Computed values

Q: What does HSE06 give for the Pd$_{Cu}$ defect in AgCuIn$_{4}$ (Cccm) (substituted fraction x = 1/6) (remark: doubtful)?
A: The density of states within about 0.4 eV of the Fermi level is 0.317 states/eV per atom.

Q: What does PBEsol give for the (101) surface of V5MoMn4 (P4/mmm) (11.3 Å film)?
A: The work function is 4.14 eV.

Task: estimate the PBEsol result for the Au$_{Cd}^{×}$ defect in Cs$_{2}$AuCdO (P$\bar{1}$) (30-atom supercell).
Answer: density of states within about 0.4 eV of the Fermi level 0.157 states/eV per atom

Task: estimate the PBEsol result for the N$_{C}$ defect in Hf$_{2}$Ru$_{6}$C (Fm$\bar{3}$m) (substituted fraction x = 1/4).
Answer: substitution energy -0.32 eV

Task: estimate the r2SCAN+D3(BJ) result for the Ta$_{Ti}$ defect (site 2 of 2) in TiSi$_{3}$C$_{4}$ (P3m1) (dopant: Ta, 25%) (remark: doubtful).
Answer: net spin moment of the cell 0.469 μB and largest spin moment on one atom 0.093 μB

Q: What does r2SCAN-L give for a ZrAuGa(11$\bar{2}$0) slab (P$\bar{6}$m2) (8.7 Å thick)?
A: The work function is 4.33 eV.

Q: What does r²SCAN give for an Y$_{3}$Sc$_{7}$(010) slab (C2/m) (9.4 Å thick)?
A: The density of states within about 0.2 eV of the Fermi level is 2.426 states/eV per atom.

Q: What does HSE06 give for a neutral N interstitial in Ca4MgSn3 (C2/c) (32-atom cell)?
A: The density of states within about 0.4 eV of the Fermi level is 0.488 states/eV per atom.

Q: What does PBEsol give for an InAsF$_{6}$(11$\bar{2}$0) slab (R$\bar{3}$) (7.6 Å thick)?
A: The electron affinity is 4.16 eV.

Task: estimate the PBEsol result for the V$_{Sn}^{×}$ defect in Mg$_{3}$Ag$_{3}$Sn (P6$_{3}$/m) (28-atom supercell).
Answer: density of states within about 0.4 eV of the Fermi level 0.330 states/eV per atom

Q: What does HSE06 give for the Li$_{Na}$ defect in double perovskite NaMgLaWO$_{6}$ (C2/m) (substituted fraction x = 1/4)?
A: The calculated widest gap near the Fermi level is 4.699 eV and the calculated gap between filled and empty levels is 4.699 eV.

Task: estimate the PBEsol result for CrCo$_{3}$ (Pm$\bar{3}$m) (remark: doubtful).
Answer: density of states within about 0.4 eV of the Fermi level 1.246 states/eV per atom

Task: estimate the SevenNet-0 (machine-learned potential) result for FeCo$_{3}$Ni$_{2}$ (P3m1).
Answer: elastic constant C44 42.39 GPa, Poisson's ratio (Hill average) 0.280, longitudinal speed of sound in a polycrystal 4.711 km/s, transverse speed of sound in a polycrystal 2.603 km/s and elastic Debye temperature 395.9 K

Task: estimate the SevenNet-0 (machine-learned potential) result for the Zr$_{La}$ defect in LaRuFeSi$_{2}$ (I$\bar{4}$m2) (substituted fraction x = 1/5).
Answer: substitution energy 0.51 eV

Task: estimate the HSE06 result for the V$_{Ta}^{×}$ defect (6-fold site) in Ta$_{2}$WN$_{3}$ (P3) (36-atom supercell, referenced to the pure elements) (remark: doubtful: it includes the strain energy of another functional's geometry).
Answer: formation energy -0.06 eV

Q: What does PBEsol give for VPd (Pnma)?
A: The density of states within about 0.4 eV of the Fermi level is 1.263 states/eV per atom.

Task: estimate the OFR2 result for Ga$_{5}$N$_{3}$Se$_{3}$ (Pmm2).
Answer: reflectance at 589 nm 27.25 %, refractive index at 589 nm 3.125, extinction coefficient at 589 nm 0.408, refractive index at 193 nm 2.111 and extinction coefficient at 193 nm 2.054

Task: estimate the PBEsol result for the (110) surface of ZrPd2In (P4/mmm) (7.2 Å film).
Answer: density of states within about 0.2 eV of the Fermi level 0.759 states/eV per atom

Q: What does r²SCAN give for a Zr$_{3}$FeN(110) slab (Cmcm) (12.5 Å thick)?
A: The density of states within about 0.2 eV of the Fermi level is 0.689 states/eV per atom.

Q: What does N12 give for an ordered RuGe$_{0.2}$Si$_{0.8}$(110) slab (P4/mmm) (6.2 Å thick)?
A: The work function is 4.58 eV.

Q: What does HSE06 give for Cl substituting for O in K2Pb2O3 (I213) (1 in 12) (remark: doubtful: it includes the strain energy of another functional's geometry)?
A: The substitution energy is 1.22 eV.

Q: What does r²SCAN give for the (10-11) surface of HfMn6Sn6 (P6/mmm) (8.2 Å film) (remark: doubtful)?
A: The surface energy is 0.88 J/m².

Task: estimate the PBEsol result for a film with its surfaces parallel to the (100) planes of Fe$_{2}$Pd$_{3}$Ni (t$_{film}$ ≈ 12 Å, surface ∥ parent {112}_tet, Co replacing the outermost Fe).
Answer: mean distance to the nearest neighbour 2.520 Å, height between the outermost atoms 10.40 Å and distance from a replaced site to the nearest atom of the rest of the film 2.447 Å

Task: estimate the r²SCAN result for ordered ScSe$_{0.5}$S$_{0.5}$ (P6$_{3}$/mmc).
Answer: lattice constant a 3.722 Å, lattice constant c 12.61 Å, density 4.411 g/cm³, mean distance to the nearest neighbour 2.614 Å and shortest distance between two atoms 2.559 Å

Q: What does rVV10 give for a neutral Mn-on-S antisite (next to 3 Mn) in Mn3PtS8 (R-3m) (24-atom cell)?
A: The mean outward shift of the defect site's first shell of neighbours is 0.478 Å and the largest shift of a host atom is 0.519 Å.

Task: estimate the HSE12s result for LiBa$_{3}$SrB$_{3}$N$_{6}$ (R$\bar{3}$m) (remark: doubtful: it includes the strain energy of another functional's geometry).
Answer: energy of mixing from LiSr4B3N6 and LiBa4B3N6 in the Im-3m structure 0.762 meV/atom

Q: What does r²SCAN give for the C$_{N}$ defect (site 5 of 6) in GaAl$_{5}$N$_{6}$ (P3m1) (dopant: C, 5.56%)?
A: The lattice constant a is 3.123 Å, the lattice constant c is 15.14 Å, the mean distance from the doped site to its 4 nearest neighbours is 1.959 Å and the change in volume per atom is 0.940 %.

Q: What does r2SCAN+rVV10 give for a TiTaW$_{2}$(010) slab (Imm2) (6.8 Å thick)?
A: The calculated band gap is 0.00 eV.

Q: What does HSE06 give for the (11-20) surface of K3Na3Bi2 (P3m1) (11.3 Å film)?
A: The ionization potential is 3.18 eV.

Task: estimate the HISS result for the O$_{i}^{×}$ defect in LaPd$_{2}$O$_{4}$ (I4$_{1}$/a) (28-atom supercell).
Answer: density of states within about 0.4 eV of the Fermi level 0.136 states/eV per atom

Q: What does PBEsol give for a Rb$_{2}$HOCl(010) slab (P2$_{1}$/m) (4.4 Å thick)?
A: The ionization potential is 4.60 eV.

Q: What does PBEsol give for In$_{3}$Ga$_{3}$PAs$_{5}$ (Cm)?
A: The bulk modulus is 62 GPa.